r2SCAN predicts that Sr3Fe3O8 in No. 47 has a mass per unit volume of 5.41 g/cm3, a decomposition energy ΔEd (compound minus competing phases) of 40 meV atom⁻¹, an E_coh of 5.33 eV per atom and a density of states at the Fermi energy of 0.06 per eV per atom.

r2SCAN predicts that Mn2NiAuBi2 in No. 115 has an E_f of -0.10 eV per atom.

r2SCAN gives LiIn2SbO6 in No. 31 a V/N of 12.2 Å3/atom.

r2SCAN gives La2CoGe6 in No. 6 an E_f of -0.47 eV per atom.